Computed values

Within MACE-MPA-0 (machine-learned potential), intermetallic Co3Ni4Al4 [P3m1, no. 156] is found to have a bulk modulus B of 160 GPa.

Within SevenNet-l3i5 (machine-learned potential), B1 lutetium monosulfide is found to have a bulk modulus B of 99 GPa.

intermetallic CeLaCu4 [F-43m, no. 216] was studied in PET-OMat-S (machine-learned potential), where its bulk modulus B equals 75 GPa.

AlIn4P4As [Imm2, no. 44] was studied in MACE-MPA-0 (machine-learned potential), where its bulk modulus B equals 70 GPa.

Cr2Te3 (chromium(III) telluride) [R-3, no. 148] was studied in PET-OMat-S (machine-learned potential), where its bulk modulus B equals 34 GPa.

Nb3WSi2 [C2] was studied in PET-MAD-S 1.6 (machine-learned potential), where its bulk modulus B equals 180 GPa.

titanium niobium nitride (TiNb7N8) [P2/m, no. 10] was studied in PET-OMat-S (machine-learned potential), where its bulk modulus B equals 278 GPa.

Within r2SCAN, tin silicide (SnSi11) [R3, no. 146] is found to have a bulk modulus B of 90 GPa.

Within PET-OMat-S (machine-learned potential), intermetallic NiCoIrAl3 [P4mm, no. 99] is found to have a bulk modulus B of 183 GPa.

Cu3Au-type NiPt3 was studied in EAM (force field), where its bulk modulus B equals 265 GPa.

Within MACE-MPA-0 (machine-learned potential), MgGeZn2O4 [Cm, no. 8] is found to have a bulk modulus B of 87 GPa.

Within PBEsol, SnGeTiSiO8 [Imm2, no. 44] is found to have a bulk modulus B of 232 GPa.